Simulation summary

## the reaction CF4* → CF3* + F* on Mo(110)
r2SCAN+rVV10//rev-vdW-DF2 results
remark: not checked against measurements
reaction energy with each species adsorbed separately: -1.99 eV

## amorphous Al<sub>2</sub>O<sub>3</sub> with 7.2×10¹⁴ OH/cm², reaction C3H9OSi* + H2 → C3H10OSi + H* at a full inhibitor layer of chlorotrimethylsilane (bound by SiMe3Cl + H* → SiC3H9* + HCl; 2.7 per nm²), 1.11 nm² cell
rev-vdW-DF2//r2SCAN+rVV10 results
remark: r2SCAN+rVV10 missed its lab check on layers' densities and losses; one patch of a glass that a learned potential made; other bonds change too; the slab has a lower form
energy change of reaction from isolated reactants to adsorbed products: 1.03 eV
reaction energy from the separated reactants to the separated products: 2.12 eV
byproduct desorption energy, E<sub>des</sub>: 1.09 eV

## amorphous SiO<sub>2</sub> with 4.1×10¹⁴ OH/cm², reaction O-H* + Ru(EtCp)2 → O-Ru(EtCp)* + EtCpH (Ru(EtCp)2 = bis(ethylcyclopentadienyl)ruthenium) at a full inhibitor layer of CF3COOH (bound by CF3COOH + OH* → C2O2F3* + H2O; 3.4 per nm²), 1.45 nm² cell
HSE06-D3(BJ)//r2SCAN+rVV10 results
remark: not checked against measurements; one patch of a glass that a learned potential made; the separated products may be too high; the slab has a lower form
reaction energy from the separated reactants to the separated products: 2.55 eV

## bare Si(001)-(2×1) surface, biaxial strain −3.0%, reaction Ge2H6(g) → GeH3* + GeH3* (dissociative adsorption; the two halves go to facing atoms of two dimer rows) at whichever two nearby dimer atoms give the lowest path (bare Si and bare Si), 2.22 nm² cell
rev-vdW-DF2//r2SCAN+rVV10 results
remark: not checked against measurements; a state with two lone dangling bonds may have a lower, spin-polarized form
overall reaction energy, from the separated reactants to the product: -1.61 eV

## the reaction CH2OH* → CHOH* + H* on Ni/Si-terminated NiSi(111)
rev-vdW-DF2 results
remark: not checked against measurements
reaction energy with each species adsorbed separately: 0.07 eV

## W (110), bare, reaction [C4H10O3Si]H* + HfCl4 → [C4H10O3Si]HfCl3* + HCl at a full inhibitor layer of butyltrihydroxysilane (bound by Si(nBu)(OH)3 → SiC4H11O3* + ½ H2; 5.4 per nm²), less one molecule per cell,, 1.48 nm² cell
optB88-vdW//r2SCAN+rVV10 results
remark: not checked against measurements; the reference layer relaxed to a lower form; the separated products may be too high
reaction energy from the separated reactants to the separated products: 0.30 eV

## reaction Pt(MeCp)(CH3)3* + H* → Pt(CH3)3* + MeCpH* on Si-terminated PtSi(011) (axes b < a < c), MeCpH: 1-methylcyclopentadiene
r2SCAN+rVV10//rev-vdW-DF2 results
remark: this method puts whole depositions too far uphill
reaction energy with each species adsorbed separately: -2.29 eV

## reaction Al(N(CH3)2)2(Cp)* → Al(N(CH3)2)(Cp)* + N(CH3)2* on Al-terminated RuAl(100)
RPBE//rev-vdW-DF2 results
remark: this method puts whole depositions too far uphill
reaction energy with each species adsorbed separately: 0.13 eV

## elementary step NH<sub>2</sub>N* + * → NHN* + H* on Ru(10-15)
optB88-vdW//rev-vdW-DF2 results
remark: not checked against measurements
reaction energy with each species adsorbed separately: -0.81 eV

## the reaction HCO* → CO* + H* on Si-terminated C54-TiSi2(111)
optB88-vdW//rev-vdW-DF2 results
remark: not checked against measurements
reaction energy with each species adsorbed separately: -0.13 eV

## amorphous WO<sub>3</sub> with an OH density of 4.1 nm⁻², as a model of native W oxide, reaction C2H3O2* + H2O → AcOH + OH* at a full inhibitor layer of acetic acid (bound by AcOH + OH* → C2H3O2* + H2O; 3.4 per nm²), 1.46 nm² cell
rev-vdW-DF2//r2SCAN+rVV10 results
remark: r2SCAN+rVV10 missed its lab check on layers' densities and losses; one patch of a glass that a learned potential made; other bonds change too
energy change of reaction from isolated reactants to adsorbed products: -0.92 eV
reaction energy from the separated reactants to the separated products: -0.48 eV
byproduct desorption energy, E<sub>des</sub>: 0.44 eV

## the reaction CH3C(O)2CHC(CH3)O* → acac* + O* on Ir(111), acac: acetylacetonate
optB88-vdW//rev-vdW-DF2 results
remark: not checked against measurements
reaction energy with each species adsorbed separately: -0.14 eV

## Ge(001)-(2×1) with all other surface sites capped by H, reaction Cl* + H* → HCl(g) (recombinative desorption; both atoms leave one Ge atom) with both atoms from the first of two neighbouring top atoms that aren't dimerised (GeH-Cl and SnH-H), 2.56 nm² cell
HSE06-D3(BJ)//r2SCAN+rVV10 results
remark: not checked against measurements
reaction energy to the separated products: 1.26 eV
surface reaction energy excluding product desorption: 1.02 eV
E<sub>des</sub> (product): 0.24 eV

## wurtzite CoO(0001) with 5.7 bridging OH per nm² (a model of native cobalt oxide), reaction O-H* + HfCl4 → O-HfCl3* + HCl at a full inhibitor layer of aniline (bound by aniline + OH* → C6H6N* + H2O; 3.6 per nm²), 1.40 nm² cell
HSE06-D3(BJ)//r2SCAN+rVV10 results
remark: not checked against measurements
reaction energy from the separated reactants to the separated products: -1.59 eV

## elementary step HCO* + * → CH* + O* on Rh(111)
RPBE//rev-vdW-DF2 results
remark: not checked against measurements
reaction energy with each species adsorbed separately: -0.28 eV

## Cu (111), bare, reaction Co(CO)3(NO) → O* + C3CoNO3*, 0.88 nm² cell
rev-vdW-DF2//r2SCAN+rVV10 results
remark: not checked against measurements
reaction energy to the adsorbed products relative to the separated reactants (annealed surface): -1.19 eV

## the reaction H2O* + O* → 2 OH* on Si-terminated Mo3Si(110)
RPBE//rev-vdW-DF2 results
remark: not checked against measurements
reaction energy with each species adsorbed separately: -0.60 eV

## Cl-covered Nb(110) (3.3 Cl atoms per nm² on the terrace), etch step *NbO + *Cl → NbOCl(g) (the Nb is an adatom, and takes Cl from the terrace), 1.23 nm² cell
r2SCAN+rVV10 results
remark: not checked against measurements; the open-shell product is less sure
reaction energy to the separated products: 5.81 eV
reaction energy of the product desorption step: 5.53 eV
E<sub>des</sub> of the product from its lowest-energy adsorbed state found: 5.91 eV

## *CH<sub>3</sub>CH(CH<sub>3</sub>)NCH → *CH<sub>3</sub>C(CH<sub>3</sub>)NCH + *H on CoSi<sub>2</sub>(111) (Si-terminated)
optB88-vdW//rev-vdW-DF2 results
remark: not checked against measurements
reaction energy with each species adsorbed separately: 0.39 eV

## amorphous HfO<sub>2</sub> with 6.7×10¹⁴ OH/cm², reaction Hf(NMe2)4 → HfC8H24N4(H)* (in which the surface's O-H bond parts, with what it took from the surface in brackets; Hf(NMe2)4 = tetrakis(dimethylamido)hafnium) at a full inhibitor layer of bis(dimethylamino)dimethylsilane (bound by SiMe2(NMe2)2 + H* → SiC4H12N* + C2H7N; 1.7 per nm²), 1.19 nm² cell
ωB97M-V//r2SCAN+rVV10 results
remark: not checked against measurements; a product has no bond to the surface, and might desorb; one patch of a glass that a learned potential made
energy change of reaction from isolated reactants to adsorbed products: -0.47 eV

## *SiH<sub>2</sub>Br → *SiHBr + *H on TaSi<sub>2</sub>(10-12) (Si-terminated)
rev-vdW-DF2 results
remark: not checked against measurements; the surface itself rearranges
reaction energy with each species adsorbed separately: -0.35 eV

## reaction Al(acac)(CH3)* → Al(CH3)* + acac* on Co(0001), acac: acetylacetonate
optB88-vdW//rev-vdW-DF2 results
remark: this method puts whole depositions too far uphill
reaction energy with each species adsorbed separately: 0.89 eV

## cleavage of the Al–CH3CH(CH2)CH3 bond in adsorbed Al(CH3CH(CH2)CH3)Cl2, yielding AlCl2* + CH3CH(CH2)CH3*, on Al/Rh-terminated RhAl(110)
RPBE//rev-vdW-DF2 results
remark: this method puts whole depositions too far uphill
reaction energy with each species adsorbed separately: 0.00 eV

## acac* + N<sub>2</sub>H<sub>4</sub>* → Hacac* + NH<sub>2</sub>NH* on Ni(111), Hacac: acetylacetone (enol), acac: acetylacetonate
r2SCAN+rVV10//rev-vdW-DF2 results
remark: not checked against measurements
reaction energy with each species adsorbed separately: 0.07 eV